Calculated properties

With r²SCAN, we obtain for Mn3Pd20P6 [Fm-3m] a log moment slope with log volume of 0.14 and a hydrostatic bulk modulus of 168 GPa.
Calculations on Ag6Br5Cl [P3m1] with r2SCAN with spin–orbit coupling yield a valence spin splitting of 0.00 meV and a conduction spin splitting of 0.00 meV.
Calculations on Mg5ZnIn2 [P63/mmc] with r²SCAN yield a mean Bader basin volume (Mg) of 9.2 Å³, a mean Bader basin volume (Zn) of 36.9 Å³ and a mean Bader basin volume (In) of 50.2 Å³.
Calculations on CoCa2F7 [Pnma] with r2SCAN+U yield a mean Bader basin volume (Ca) of 11.8 Å³, a mean Bader basin volume (Co) of 7.1 Å³ and a mean Bader basin volume (F) of 14.8 Å³.